Calculated properties

formula & system & functional & remark & result \\
\hline
dimer-reconstructed Si(100)-(2×1) surface with each dimer atom capped by one F & etch step (*Ge)2SiF2 + HF(g) → (*Ge)SiF3 + *GeH (HF breaking the Si-Ge back bond; once the site has reacted with 1 F2; Ge in place of two of the site's Si neighbours), 1.18 nm² cell & r2SCAN+rVV10 & - & bond distance of the new Si–F bond in the final state 1.59 Å; bond distance of the new Ge–H bond in the final state 1.53 Å \\
α-cristobalite SiO$_{2}$(101) at a single-silanol coverage of 4.9 groups/nm² & etch step (*O)3SiF + HF(g) + iPrOH(g) → (*O)2SiF2 + *OH + CH3(CH(CH3)(OH))(g) (HF breaking the Si-O back bond, with iPrOH as the proton's relay), 1.63 nm² cell & r2SCAN+rVV10 & - & bond length d_Si–F in the product for the bond formed in the reaction 1.58 Å; bond length d_O–H in the product for the bond formed in the reaction 0.96 Å \\
amorphous Si3N4 with 4.3 NH2 and 4.3 NH per nm² & etch step (*N)3Si(NH2) + HF(g) + HF(g) → (*N)3SiF + HF(g) + NH3(g) (HF replacing NH2, with a second HF as the proton's relay), at a site where one Si atom starts bonded to N at 1.73, N at 1.73, N at 1.79, N at 1.79 Å, 1.16 nm² cell & r2SCAN+rVV10 & its edge-sharing tetrahedra may be unusually reactive; one patch of a glass that a learned potential made; one site of one small amorphous model; the surface is metastable, as it has a lower form & bond distance of the new Si–F bond in the final state 1.59 Å \\